Computed values

| Formula | Symmetry | Case | Theory | Remark | Result |
|---|---|---|---|---|---|
| Ni12GaTe20Cl3 | C2/m | (001) surface, no spin | r2SCAN+rVV10 | - | work function Φ 6.13 eV |
| GaCo2Ge2 | P-3m1, trigonal | slab: large | DFT (r2SCAN) | +0.74 eV on another face | r2SCAN Ead(CH3) 0.53 eV |
| Pd6LaCaB | F-43m, cubic | - | DFT (r2SCAN) | - | G 22 GPa; Young's modulus E 62 GPa |
| Ta2Mn2SiP | Pmc21 | (011) surface | r2SCAN+rVV10 | - | E_surf 3.04 J/m² |